vdW-DF2 run on InCoFeTi (No. 216) finished: lowest zone-center optical phonon frequency (negative if imaginary) = 201.4 1/cm
WC run on half-Heusler lithium zinc arsenide, ε_[110] = +1%, uniaxial finished: V/N = 17.2 Å3/atom
r²SCAN run on magnesium metastannate (No. 11) finished: theoretical lowest direct bandgap = 3.106 eV
evGW@r2SCAN run on AlGa2P2Sb (No. 8), fixed Ga2AlP2As cell finished: theoretical lowest direct bandgap = 1.547 eV
GW (G0W0 from HSE06) run on AlNbO4 (F-43m) finished: theoretical Eg = 7.87 eV
MACE-MPA-0 (machine-learned potential) run on Cd4SSeTe2 (I-42m) finished: K0 = 39 GPa
PET-OMAD-S (machine-learned potential) run on SnSi5 (No. 119) finished: V/N = 22.1 Å3/atom
r²SCAN run on ZnNaRbS2 (No. 15) finished: theoretical Eg = 2.94 eV
r2SCAN+SOC run on Cu3GeS4 (No. 121) finished: enthalpy of formation = -0.45 eV per atom
r²SCAN run on SnMg2GeAsP3 (No. 1) finished: average electronic part of the relative permittivity = 8.651, zero-frequency electronic refractive index (directional average) = 2.941
r2SCAN-L run on Au3Zr (No. 194) finished: near-Fermi-level density of states (DOS, window half-width ≈ 0.2 eV) = 0.688 states/eV per atom
r2SCAN0+SOC run on Ge2As2O (No. 36) finished: theoretical lowest direct bandgap = 2.563 eV
r²SCAN run on Sn8PtIn3 (No. 221) (remark: without LO-TO splitting) finished: highest phonon wavenumber at q = 0 (without LO–TO splitting) = 137 1/cm
DFT-LDA run on Rb2TeSOF4 (No. 8) (remark: doubtful: it includes the strain energy of another functional's geometry) finished: enthalpy of formation = -2.05 eV per atom
DFT-LDA run on Ca3SrBa2As6 (No. 155) finished: polycrystalline transverse sound velocity = 2.419 km/s, elastic Debye temperature θD = 262.2 K
r²SCAN run on VTaCSi (No. 164) finished: density ρ = 9.043 g/cm3, mean nearest-neighbour (NN) spacing = 2.222 Å, lattice constant a = 3.088 Å, lattice parameter c = 12.10 Å, mean distance d_avg of the 3 nearest atoms from the Ta site = 2.175 Å
r2SCAN+rVV10 run on AgSbSe (Pmn21) (remark: doubtful: it includes the strain energy of another functional's geometry) finished: enthalpy of formation = -0.06 eV per atom
r²SCAN run on AuNb8 (No. 139) (remark: without LO-TO splitting) finished: highest phonon wavenumber at q = 0 (without LO–TO splitting) = 236 1/cm
r²SCAN run on PdMoTiHf (No. 99) finished: phonon resistivity ρph perpendicular to c at T = 300 K = 17.32 μΩ cm, phonon-limited resistivity along the c axis at 300 K = 24.65 μΩ cm, electron-phonon coupling constant λ = 0.412, electron mean free path at 300 K = 8.071 nm
SCAN+rVV10 run on AlGaInN3 (No. 156), -1% isotropic strain within the (11-20) plane finished: strain energy per atom = 3.198 meV per atom, mean in-plane stress (negative in compression) = -3.883 GPa
GGA-PBEsol run on GaCo3Mn2 (No. 65) finished: polycrystalline longitudinal sound velocity = 6.425 km/s, polycrystalline transverse sound velocity = 3.477 km/s, elastic Debye temperature θD = 516.8 K
GGA-PBEsol run on RuLaSrBaO6 (No. 146) (remark: not the ground state; doubtful: the gap is so narrow that the bands may be inverted) finished: electron effective mass m* = 0.81 m_e
GGA-PBEsol run on In2Mg2Ba (No. 139) (remark: without LO-TO splitting) finished: highest phonon wavenumber at q = 0 (without LO–TO splitting) = 209 1/cm
r2SCAN0+SOC run on CdHg3SSeTe2 (Cm) finished: V/N = 30.4 Å3/atom